DFT results

- Be3In2Te4 (space group I-4m2): r2SCAN meta-GGA D_calc 5.48 g cm⁻³, decomposition energy (negative if stable) 70 meV atom⁻¹, cohesive energy of the solid 3.16 eV/atom, density of states at the Fermi level 0.08 per eV per atom
- ZnMo2O4 (space group Pnma): r2SCAN+U D_calc 6.34 g cm⁻³, decomposition energy (negative if stable) 44 meV atom⁻¹
- DyNiB4 (space group Pbam): r2SCAN meta-GGA D_calc 7.64 g cm⁻³, decomposition energy (negative if stable) 60 meV atom⁻¹, density of states at the Fermi level 0.29 per eV per atom
- Al2WSiON4 (space group P3m1): r2SCAN+rVV10 D_calc 6.37 g cm⁻³, decomposition energy (negative if stable) 83 meV atom⁻¹, cohesive energy of the solid 6.32 eV/atom
- Mo3Ir (space group Pm-3n): r2SCAN meta-GGA D_calc 13.00 g cm⁻³, decomposition energy (negative if stable) 72 meV atom⁻¹, cohesive energy of the solid 6.08 eV/atom, density of states at the Fermi level 1.09 per eV per atom
- LaNiBi (space group F-43m): r2SCAN meta-GGA D_calc 8.96 g cm⁻³, decomposition energy (negative if stable) 115 meV atom⁻¹, cohesive energy of the solid 4.38 eV/atom
- W2B (space group I4/m), no spin: r2SCAN meta-GGA D_calc 17.08 g cm⁻³, cohesive energy of the solid 7.64 eV/atom, density of states at the Fermi level 0.524 per eV per atom [lab value: W2B (tetragonal, I4/mcm): density 17.09 g/cm³ (theoretical density)]
- Bi2PoO2 (space group I4/mmm): r2SCAN meta-GGA D_calc 10.37 g cm⁻³, decomposition energy (negative if stable) 35 meV atom⁻¹, cohesive energy of the solid 3.36 eV/atom, density of states at the Fermi level 0.07 per eV per atom